Simulation summary

Fm-3m Al(111) on R-3m RbLuS2(10-14) by r2SCAN+rVV10 with HSE06 band edges (remark: this method failed a lab check: a barrier's change between two metals on one substrate) → E_c − E_F at the interface 0.91 eV, E_F − E_v at the interface 2.33 eV